Simulation summary

Calculations on a neutral P_In center (next to 1 As and 3 P) in trigonal In₂PAs [P3m1] (36 atoms/cell) with GGA-PBEsol yield a mean radial shift ⟨Δr⟩ of the defect's first neighbours (negative if inward) of -0.141 Å and a greatest distance moved by any host atom of 0.223 Å.
Calculations on a neutral Br_C center in monoclinic YCBr [C2/m] (24 atoms/cell) with PBE+D3(BJ) yield a mean radial shift ⟨Δr⟩ of the defect's first neighbours (negative if inward) of 0.180 Å and a greatest distance moved by any host atom of 0.605 Å.
With r²SCAN, we obtain for a neutral Nb_Ta center (site 2 of 2) in hexagonal Ta₄NbN₅ [P-6m2] (40 atoms/cell) a mean radial shift ⟨Δr⟩ of the defect's first neighbours (negative if inward) of 0.010 Å and a greatest distance moved by any host atom of 0.011 Å.
Calculations on a neutral V_Sn center in tetragonal SnPbO₂ [P4/nmm] (32 atoms/cell) with rev-vdW-DF2 yield a mean radial shift ⟨Δr⟩ of the defect's first neighbours (negative if inward) of 0.285 Å and a greatest distance moved by any host atom of 0.286 Å.
Calculations on a neutral V_P center (site 3 of 3) in tetragonal In₃GaAl₂P₆ [P-4m2] (24 atoms/cell) with GGA-PBE yield a mean radial shift ⟨Δr⟩ of the defect's first neighbours (negative if inward) of -0.171 Å and a greatest distance moved by any host atom of 0.376 Å.
With r²SCAN, we obtain for a neutral As-on-P antisite (site 1 of 4) in Ga4AlP4As [Cm] (30-atom cell) a mean radial shift ⟨Δr⟩ of the defect's first neighbours (negative if inward) of 0.062 Å and a greatest distance moved by any host atom of 0.065 Å.
With GGA-PBEsol, we obtain for a neutral V_Al center (site 1 of 2) in rhombohedral InAlAs₂ [R3m] (32 atoms/cell) a mean radial shift ⟨Δr⟩ of the defect's first neighbours (negative if inward) of -0.266 Å and a greatest distance moved by any host atom of 0.803 Å.
With GGA-PBEsol, we obtain for a neutral V_O center (3-fold site) in tetragonal Zr₃TiO₈ [I-42m] (24 atoms/cell) a mean radial shift ⟨Δr⟩ of the defect's first neighbours (negative if inward) of -0.020 Å and a greatest distance moved by any host atom of 0.169 Å.
With GGA-PBEsol, we obtain for a neutral In-on-Ga antisite in In2Ga2Al3P7 [I-4m2] (28-atom cell) a mean radial shift ⟨Δr⟩ of the defect's first neighbours (negative if inward) of 0.132 Å and a greatest distance moved by any host atom of 0.141 Å.
With r²SCAN, we obtain for a neutral V_O center in rhombohedral MnO (manganous oxide) [R-3m] (28 atoms/cell) a mean radial shift ⟨Δr⟩ of the defect's first neighbours (negative if inward) of -0.064 Å and a greatest distance moved by any host atom of 0.064 Å.
With GGA-PBE, we obtain for a neutral Ga-on-Mn antisite in MnGa4 [Im-3m] (30-atom cell) a mean radial shift ⟨Δr⟩ of the defect's first neighbours (negative if inward) of 0.071 Å and a greatest distance moved by any host atom of 0.074 Å.
With r²SCAN, we obtain for a neutral Ag-on-P antisite in AgCuPO4 [P21/c] (28-atom cell) a mean radial shift ⟨Δr⟩ of the defect's first neighbours (negative if inward) of 0.440 Å and a greatest distance moved by any host atom of 0.789 Å.
Calculations on a neutral Se vacancy (site 1 of 3) in In4Se3S [P3m1] (32-atom cell) with r2SCAN+D3(BJ) yield a mean radial shift ⟨Δr⟩ of the defect's first neighbours (negative if inward) of -0.251 Å and a greatest distance moved by any host atom of 0.256 Å.
Calculations on a neutral Cu vacancy (site 2 of 3) in eta2-AlCu [C2/m] (30-atom cell) with GGA-PBE yield a mean radial shift ⟨Δr⟩ of the defect's first neighbours (negative if inward) of -0.046 Å and a greatest distance moved by any host atom of 0.268 Å.
Calculations on a neutral Cu_Ge center in stannite-type Cu₂ZnGeTe₄ (-0.5% biaxial strain in the (001) plane of the ordered structure, 32-atom supercell) with GGA-PBEsol yield a mean radial shift ⟨Δr⟩ of the defect's first neighbours (negative if inward) of -0.125 Å and a greatest distance moved by any host atom of 0.125 Å.
Calculations on a neutral Al_Pd center (next to 6 Al, 2 Pd and 4 Sc) in tetragonal Sc₂Pd₃Al₃ [P-4m2] (32 atoms/cell) with GGA-PBEsol yield a mean radial shift ⟨Δr⟩ of the defect's first neighbours (negative if inward) of 0.015 Å and a greatest distance moved by any host atom of 0.117 Å.
With r²SCAN, we obtain for a neutral V_Ta center (4-fold site) in rhombohedral Ta₈C₅ [R-3m] (26 atoms/cell) a mean radial shift ⟨Δr⟩ of the defect's first neighbours (negative if inward) of -0.001 Å and a greatest distance moved by any host atom of 0.094 Å.
With r2SCAN+D3(BJ), we obtain for a neutral Te-on-Si antisite in HfSiTe [P4/nmm] (24-atom cell) a mean radial shift ⟨Δr⟩ of the defect's first neighbours (negative if inward) of 0.102 Å and a greatest distance moved by any host atom of 0.142 Å.
Calculations on a neutral V_Mg center in orthorhombic MgScB₄ [Pmmm] (24 atoms/cell) with GGA-PBEsol yield a mean radial shift ⟨Δr⟩ of the defect's first neighbours (negative if inward) of 0.006 Å and a greatest distance moved by any host atom of 0.054 Å.
With rev-vdW-DF2, we obtain for a neutral Nb-on-W antisite in NbWSSe3 [P3m1] (24-atom cell) a mean radial shift ⟨Δr⟩ of the defect's first neighbours (negative if inward) of 0.031 Å and a greatest distance moved by any host atom of 0.033 Å.
With GGA-PBE, we obtain for a neutral V_Cu center in orthorhombic RuCuAl [Fmmm] (24 atoms/cell) a mean radial shift ⟨Δr⟩ of the defect's first neighbours (negative if inward) of -0.083 Å and a greatest distance moved by any host atom of 0.156 Å.
With GGA-PBEsol, we obtain for a neutral V_C center in cubic YRh₃C [Pm-3m] (40 atoms/cell) a mean radial shift ⟨Δr⟩ of the defect's first neighbours (negative if inward) of 0.014 Å and a greatest distance moved by any host atom of 0.061 Å.
Calculations on a neutral S vacancy in Hg2STe [P63mc] (32-atom cell) with r²SCAN yield a mean radial shift ⟨Δr⟩ of the defect's first neighbours (negative if inward) of -0.139 Å and a greatest distance moved by any host atom of 2.071 Å.
Calculations on a neutral V_O center (site 2 of 2) in rhombohedral Sc₂InAlO₆ [R3] (40 atoms/cell) with r²SCAN yield a mean radial shift ⟨Δr⟩ of the defect's first neighbours (negative if inward) of 0.000 Å and a greatest distance moved by any host atom of 0.314 Å.